Simulation summary

the reaction Mo(cyclo[CCHCHCHCH])(CH2CHCH2)(CO)2* → Mo(CH2CHCH2)(CO)2* + cyclo[CCHCHCHCH]* on Mo(321) by harmonic transition-state theory on rev-vdW-DF2 (remark: this method missed its lab check on barriers; the saddle has no imaginary mode on a rigid slab) => log10 of the forward rate constant in s⁻¹ at 200 °C 4.8, log10 of the forward rate constant in s⁻¹ at 300 °C 6.3, log10 of the forward rate constant in s⁻¹ at 400 °C 7.3, log10 of the site-normalized backward rate constant in s⁻¹ at unit coverages, 300 °C -0.2
reaction Ti(CH3)2(Cp)* → Ti(CH3)2* + (Cp)* on Si-terminated C49-TiSi2(021) (axes a < c < b) by harmonic transition-state theory on optB88-vdW//rev-vdW-DF2 (remark: the same calculation in rev-vdW-DF2 missed its lab check on barriers) => log10 of the forward rate constant in s⁻¹ at 200 °C -2.9, log10 of the forward rate constant in s⁻¹ at 300 °C 0.1, log10 of the forward rate constant in s⁻¹ at 400 °C 2.2
the reaction cyclo[C(CH2CH3)CH2CH2CHCH]* → EtCpH* + H* on Al/Ni-terminated NiAl(110), EtCpH: 1-ethylcyclopentadiene by harmonic transition-state theory on optB88-vdW//rev-vdW-DF2 (remark: the same calculation in rev-vdW-DF2 missed its lab check on barriers) => log10 of the forward rate constant in s⁻¹ at 200 °C 7.8, log10 of the forward rate constant in s⁻¹ at 300 °C 8.8, log10 of the forward rate constant in s⁻¹ at 400 °C 9.6, log10 of the site-normalized backward rate constant in s⁻¹ at unit coverages, 300 °C 8.9
SiH3N(CH3)2* decomposition to N(CH3)2* and SiH3* over the Si-terminated (210) facet of TiSi (lattice parameters ordered b < c < a) by harmonic transition-state theory on optB88-vdW//rev-vdW-DF2 (remark: the same calculation in rev-vdW-DF2 missed its lab check on barriers) => log10 of the forward rate constant in s⁻¹ at 200 °C 7.7, log10 of the forward rate constant in s⁻¹ at 300 °C 8.6, log10 of the forward rate constant in s⁻¹ at 400 °C 9.3, log10 of the site-normalized backward rate constant in s⁻¹ at unit coverages, 300 °C 9.3, log10 of the reaction probability per gas-surface collision at 300 °C 0.0
CCHCHCCCHC* dissociation into CHCHCCCHC* and C* on Ir(211) by harmonic transition-state theory on rev-vdW-DF2 (remark: this method missed its lab check on barriers) => log10 of the forward rate constant in s⁻¹ at 200 °C 1.8, log10 of the forward rate constant in s⁻¹ at 300 °C 3.8, log10 of the forward rate constant in s⁻¹ at 400 °C 5.1, log10 of the site-normalized backward rate constant in s⁻¹ at unit coverages, 300 °C 0.1
CH2C* dissociation into CH2* and C* on Cu(111) by harmonic transition-state theory on r2SCAN+rVV10//rev-vdW-DF2 (remark: the same calculation in rev-vdW-DF2 missed its lab check on barriers) => log10 of the forward rate constant in s⁻¹ at 200 °C -13.5, log10 of the forward rate constant in s⁻¹ at 300 °C -9.0, log10 of the forward rate constant in s⁻¹ at 400 °C -5.8, log10 of the site-normalized backward rate constant in s⁻¹ at unit coverages, 300 °C 9.9
loss of one H atom from adsorbed CH3CHCH2 to the surface, forming CH3CHCH* and H*, on Si-terminated CoSi2(111) by harmonic transition-state theory on r2SCAN+rVV10//rev-vdW-DF2 (remark: the same calculation in rev-vdW-DF2 missed its lab check on barriers; the saddle has no imaginary mode on a rigid slab) => log10 of the forward rate constant in s⁻¹ at 200 °C 5.5, log10 of the forward rate constant in s⁻¹ at 300 °C 6.7, log10 of the forward rate constant in s⁻¹ at 400 °C 7.6, log10 of the site-normalized backward rate constant in s⁻¹ at unit coverages, 300 °C 2.3, log10 of the reaction probability per gas-surface collision at 300 °C -3.0
SiF3(ads) → SiF2(ads) + F(ads) on the Rh(211) surface by harmonic transition-state theory on r2SCAN+rVV10//rev-vdW-DF2 (remark: the same calculation in rev-vdW-DF2 missed its lab check on barriers; the slab's lower magnetic state isn't used) => log10 of the forward rate constant in s⁻¹ at 200 °C 5.3, log10 of the forward rate constant in s⁻¹ at 300 °C 6.6, log10 of the forward rate constant in s⁻¹ at 400 °C 7.5, log10 of the site-normalized backward rate constant in s⁻¹ at unit coverages, 300 °C 8.6